{"formula": "scheelite-type AgReO4(001) slab", "case": "5.7-Å-thick slab", "xc": "SCAN", "remark": "doubtful: it includes the strain energy of another functional's geometry", "surface energy σ [J m⁻²]": 0.29}
{"formula": "Ag2CuAl2(010) slab", "sg": "Immm", "case": "3.9-Å-thick slab", "xc": "DFT-r2SCAN", "remark": "doubtful: it includes the strain energy of another functional's geometry", "surface energy σ [J m⁻²]": 1.21}
{"formula": "ordered Ta0.5Nb0.5N(11-20) slab", "sg": "P-6m2", "case": "5.9-Å-thick slab", "xc": "SevenNet-0 (machine-learned potential)", "surface energy σ [J m⁻²]": 2.09}
{"formula": "Ga2Se3(0001) slab", "sg": "R-3c", "case": "8.8-Å-thick slab", "xc": "PET-OMAD-S (machine-learned potential)", "surface energy σ [J m⁻²]": -0.05}
{"formula": "CaMnFeP2(100) slab", "sg": "I-4m2", "case": "7.6-Å-thick slab", "xc": "DFT-PBEsol", "remark": "doubtful", "surface energy σ [J m⁻²]": 2.14}
{"formula": "wurtzite AlP(11-20) slab", "case": "3.9-Å-thick slab", "xc": "DFT (LDA)", "remark": "doubtful: it includes the strain energy of another functional's geometry", "surface energy σ [J m⁻²]": 0.87}
{"formula": "delta-WN(11-20) slab", "sg": "P-6m2", "case": "7.1-Å-thick slab", "xc": "PET-OMAD-S (machine-learned potential)", "surface energy σ [J m⁻²]": 1.93}
{"formula": "Co(111) slab", "sg": "Fm-3m", "case": "4.0-Å-thick slab", "xc": "PW91", "remark": "doubtful: it includes the strain energy of another functional's geometry", "surface energy σ [J m⁻²]": 2.01, "experimental value": "Co (Fm-3m): mean surface energy = 1.95 J/m² (solid-vapour, near melting point)"}
{"formula": "α-Ti(0001) slab", "sg": "P63/mmc", "case": "4.6-Å-thick slab", "xc": "PET-MAD-S 1.6 (machine-learned potential)", "surface energy σ [J m⁻²]": 2.15, "experimental value": "Ti (P63/mmc): mean surface energy = 1.7 J/m²"}
{"formula": "Ta2O5(010) slab", "sg": "Cmmm", "case": "13.0-Å-thick slab", "xc": "DFT-PBEsol", "surface energy σ [J m⁻²]": 0.76}
{"formula": "B11 TiCu(001) slab", "case": "17.5-Å-thick slab", "xc": "DFT (LDA)", "remark": "doubtful: it includes the strain energy of another functional's geometry", "surface energy σ [J m⁻²]": 3.14}
{"formula": "ThCr2Si2-type LaCo2P2", "sg": "I4/mmm", "case": "(101) surface, 7.1 Å film", "xc": "DFT-r2SCAN", "remark": "doubtful: it includes the strain energy of another functional's geometry", "surface energy σ [J m⁻²]": 1.39}
{"formula": "Ni2InSb(100) slab", "sg": "Pmn21", "case": "5.7-Å-thick slab", "xc": "DFT (LDA)", "remark": "doubtful: it includes the strain energy of another functional's geometry", "surface energy σ [J m⁻²]": 1.45}
{"formula": "FeSi-type RuSi(001) slab", "sg": "P213", "case": "7.0-Å-thick slab", "xc": "DFT-r2SCAN", "surface energy σ [J m⁻²]": 2.31}
{"formula": "rutile-type SiO2(001) slab", "case": "4.0-Å-thick slab", "xc": "DFT-PBE", "remark": "doubtful: it includes the strain energy of another functional's geometry", "surface energy σ [J m⁻²]": 2.79, "experimental value": "SiO2 (phase not stated): mean surface energy = 0.287 J/m² (surface free energy in vacuo)"}
{"formula": "Mg3Ru2(001) slab", "sg": "P4132", "case": "6.9-Å-thick slab", "xc": "DFT-PBEsol", "surface energy σ [J m⁻²]": 1.55}